{"formula": "AgBS2", "sg": "I-42d", "xc": "r²SCAN", "remark": "doubtful: it includes the strain energy of another functional's geometry", "formation enthalpy [eV per atom]": -0.34}
{"formula": "In2GeSiO7", "sg": "Cm", "xc": "TPSS", "remark": "doubtful: it includes the strain energy of another functional's geometry", "formation enthalpy [eV per atom]": -2.00}
{"formula": "ScNbSi2", "sg": "Pmn21", "xc": "r²SCAN", "remark": "doubtful: it includes the strain energy of another functional's geometry", "formation enthalpy [eV per atom]": -0.78}
{"formula": "W3NbSe2Te6", "sg": "Pm", "xc": "PBE+D3(BJ)", "formation enthalpy [eV per atom]": -0.24}
{"formula": "Fe2InSb", "sg": "P21", "xc": "GGA-PBEsol", "remark": "doubtful", "formation enthalpy [eV per atom]": 0.20}
{"formula": "3R-niobium disulfide", "sg": "R3m", "experiment": "NbS2 (phase not stated): formation enthalpy -356 kJ/mol (298.15 K)", "xc": "rev-vdW-DF2", "formation enthalpy [eV per atom]": -1.21}
{"formula": "TiPt2S2Se4", "case": "sheet", "xc": "GGA-PBEsol", "formation enthalpy [eV per atom]": -0.62}
{"formula": "ZrSiO4", "sg": "P2", "experiment": "ZrSiO4 (zircon, I41/amd): formation enthalpy -2033.4 kJ/mol (298 K)", "xc": "rVV10", "remark": "doubtful: it includes the strain energy of another functional's geometry", "formation enthalpy [eV per atom]": -3.09}
{"formula": "rucklidgeite (PbBi2Te4)", "experiment": "formation enthalpy -168.5 kJ/mol, or -0.2495 eV/atom (298 K)", "xc": "rev-vdW-DF2", "formation enthalpy [eV per atom]": -0.28}
{"formula": "orthorhombic magnesium germanium nitride", "xc": "r2SCAN+D3(BJ)-ATM", "formation enthalpy [eV per atom]": -0.78}
{"formula": "NbSbF", "sg": "R3m", "xc": "GGA-PBE", "remark": "doubtful: it includes the strain energy of another functional's geometry", "formation enthalpy [eV per atom]": -1.02}
{"formula": "In5N2As3", "sg": "R3m", "xc": "PET-OMAD-S (machine-learned potential)", "formation enthalpy [eV per atom]": 0.09}